Calculated properties

compound	space group	theory	result
H4 La1 N12 P6	Aem2, no. 39	DFT-HSE06	sizes of the largest moments within atomic spheres (La) 0.19 μB
intermetallic HfNiZn<sub>2</sub>	Cmcm, no. 63	DFT-r2SCAN	shear modulus 48.7 GPa; Young's modulus 131 GPa; Poisson ratio 0.34; density 10.3 g/cm³; hydrostatic bulk modulus 139 GPa; universal anisotropy index 2.1
thorium chromium boride (ThCrB<sub>4</sub>)	Pbam, no. 55	DFT-r2SCAN	interband ε2 (0.5 eV) 38; interband ε2 (0.75 eV) 31; interband ε2 (1 eV) 23; interband ε2 (1.25 eV) 18; interband ε2 (1.5 eV) 18; interband ε2 (2 eV) 16
YHf2Pt2	I4/mmm	DFT-r2SCAN	interband ε2 (3 eV) 7.1; interband ε2 (5 eV) 8.2
SrMg11Cu	C2/m	DFT-r2SCAN	absorption of a small sphere in water (400 to 700 nm) 10 μm²/μm³; absorption of a small sphere in water (700 to 1350 nm) 2.4 μm²/μm³
I4 Ra4 Si1	C2/m, no. 12	r2SCAN+rVV10	energy of formation -1.48 eV/atom
Ge1 O6 Pd1 Ru1	P4<sub>2</sub>nm, no. 102	DFT-r2SCAN	net moment 0.00 μB/atom
NaPuBr4	C2/m	r2SCAN+rVV10 shifted to the HSE06 gap	refractive index at long wavelengths 1.76; electronic permittivity 3.09; refractive index at 589 nm 1.79; birefringence at long wavelengths 0.070; birefringence at 589 nm 0.077; Abbe number 38